Calculated properties

Crystal & Space group & Case & Theory & Remark & E$_f$ [eV atom⁻¹] & experiment \\
\hline
C$_4$F$_6$ & R$\bar{3}$m & - & DFT (LDA) & - & -1.12 & - \\
Ca$_2$Hf$_7$O$_{16}$ & R$\bar{3}$ & - & SCAN & doubtful: it includes the strain energy of another functional's geometry & -3.86 & - \\
NbS$_2$ & P6$_3$/mmc & starting from the P63/mmc structure & MACE-MPA-0 (machine-learned potential) & doubtful: it includes the strain energy of another functional's geometry & -0.99 & NbS2 (phase not stated): formation enthalpy -356 kJ/mol, or -1.23 eV/atom (298.15 K) \\
SrLaBiZrO$_6$ & R3 & - & vdW-DF-cx & doubtful: it includes the strain energy of another functional's geometry & -2.97 & - \\